ωB97M-V/C-PCM//B3LYP-D4 gives the aqueous cleavage of the Mo-O bond of MoO2(OH)-OMoO2OH (a cluster model of MoO3) by F⁻ (no further explicit waters, etchant at 1 mol/L, a path on which the metal first binds the new group) (remark: this method missed its lab check; the vibrations don't confirm a saddle; the metal has fewer neighbors than in many solids, so may react far more easily than its film; the metal may hold too few waters; with so few waters the barrier may be far off; ωB97M-V's barriers on metals are below measured ones; forms with a further bridge, which can be much lower, were left out) an overall free-energy barrier ΔG‡ (25 °C, largest climb from the reactants or any earlier minimum) of 24.1 kJ/mol and a log10 of the Eyring rate constant per bond (s⁻¹) at 25 °C and 1 M etchant of 8.6.
r2SCAN gives Al2Pt (space group Fm-3m) (C1 (fluorite) structure, hydrostatic pressure held at 4 GPa, pulled along [111] with the remaining stresses relaxed to that hydrostatic state, stress and strain zeroed after pressurization) (remark: past the first instability in r2SCAN) a stiffness of the softest long-wavelength acoustic mode at a tensile strain of 15% of -2.8 GPa, a stiffness of the softest long-wavelength acoustic mode at a tensile strain of 17.5% of -1.1 GPa, a stiffness of the softest long-wavelength acoustic mode at a tensile strain of 20% of -2.3 GPa and a stiffness of the softest long-wavelength acoustic mode at a tensile strain of 30% of -14.1 GPa.
PBEsol on r2SCAN+rVV10 geometries predicts that an unsupported 5-cation-layer ZrO2 (111) slab cleaved from the cubic Fm-3m phase (2 H2O(ads) per side per cell, cell area 45 Å²) (remark: not checked against measurements; the film left that phase as it relaxed, and what it became depends on the search; sensitive to the arrangement of H) has an absolute electrostatic potential energy difference between the vacuum regions on either side of the slab of 0.00 eV.
HSE06 on r2SCAN+rVV10 geometries predicts that tetragonal ZrO2 (P42/nmc) with anion-sublattice substitution of 3.12% N and 3.12% H (no applied stress or strain, modeled with a Zr32O60N2H2 cell) (remark: not checked against measurements) has a theoretical band-gap energy (counting any defect levels) of 4.8 eV.
r2SCAN predicts that an O atom (bonded to 3 In; 3.66 Å from the defect) at an O vacancy holding two H (charge +2; as one H on metal and a hydroxyl; the missing O was bonded to 3 In; nearest metals In at 2.0 Å, In at 2.1 Å, In at 2.3 Å, Zn at 3.4 Å and In at 3.6 Å) in amorphous indium-zinc oxide (5:1 In:Zn) (remark: such values missed their lab check; a learned potential made the glass) has a C_Q(¹⁷O) of 4.78 MHz and a quadrupolar asymmetry parameter η_Q of 0.56.
LAK on r2SCAN geometries gives a Ga atom (bonded to 5 O at 1.85 to 2.05 Å) in amorphous oxide with a metal composition of In:Ga:Zn = 2:3:1 (pristine structure from quench run 3) (remark: such values missed their lab check; a learned potential made the glass) a nuclear quadrupole coupling constant C_Q of ⁷¹Ga of 7.3 MHz.
r2SCAN on HSE06 geometries gives a phosphorus-on-indium antisite in InP (charge +1, spin 1/2, about C3v symmetry, nucleus: P with 4 P at 2.28 to 2.61 Å, part of the defect, 2.61 Å from the atom with the most spin) (remark: its structure isn't quite that of the measured centre; the isotropic part lacks core polarization) an isotropic hfcc a(³¹P) of 2375 MHz and a ³¹P anisotropic hyperfine coupling constant b (A∥ = a + 2b) of 21.9 MHz.
LAK on r2SCAN geometries gives a Zn atom (bonded to 4 O at 1.92 to 2.06 Å) in amorphous gallium-zinc oxide (1:5 Ga:Zn) (pristine structure from quench run 3) (remark: such values missed their lab check; a learned potential made the glass) a ⁶⁷Zn NMR quadrupolar coupling parameter C_Q of -21.9 MHz.
r2SCAN on r2SCAN+rVV10 geometries predicts that a surface Cl atom (bonded to Cl and Ti; 0.1 Å above the adsorbate-free surface's top heavy atom) beside reacted F2 (split into 2 × F (on Ti)) on chlorinated rutile TiO2(110), with 2.6 terminal Cl and 2.6 bridging Cl per nm² (areal coverage of 0.87 per square nanometer) (remark: other products may be lower; less sure, as electrons probably drifted into a level that the hole pulls down) has a Bader charge of Cl with the core hole (hole charge included) of 0.32 e.
optB88-vdW on rev-vdW-DF2 geometries gives an ordered monolayer of the phosphonic acid C4H11O3P (R-PO(OH)2 → RPO3H* + H*, R = butyl, H* on a surface anion) on bare rutile GeO2(110) (4.2 molecules per nm², 3 per cell) (remark: not checked against measurements; sensitive to the slab's thickness; not every molecule is bonded to the surface; protons moved, so the layer isn't quite the equation's product) a reaction energy per molecule relative to the uncoated surface and gas-phase molecules (negative = favorable) of -2.90 eV.
PW6B95-D3(BJ)//ωB97X-D3(BJ) predicts that the reactant complex of the gas-phase reaction Mo(MeCp)(CO)2(NO) + SiH(OSiH3)3 → MoH(CO)2(NO) + Si(OSiH3)3(cyclo[C(CH3)CHCHCHCH]) (singlet; second reactant: a molecular model of a hydride; surface modeled: silica) (remark: not checked against measurements) has a H(298 K) − ΣH(free reactants, 298 K) of -29.6 kJ/mol.
r2SCAN+rVV10 gives a short-circuited capacitor of tetragonal P4mm KNbO3(001) with Ru-terminated RuAl(001) electrodes (16 cation planes thick, ending in NbO2 below and KO above, CsCl-type RuAl strained to fit the film, abrupt single-domain model, polarized toward the top interface, at the interface that the polarization points away from) (remark: not checked against measurements; the electrode is strained by up to 5.8%) an interplanar distance from the film's interfacial cation layer to the nearest electrode plane of 2.11 angstrom, a buckling of the first electrode layer of 0.00 angstrom, a Bader charge summed over the near half of the electrode, per interface area of 0.76 e/nm², a Bader atomic charge averaged over the film's outermost O atoms of -1.17 e and a height of the film's outermost O atom relative to its last cation plane of 0.02 angstrom.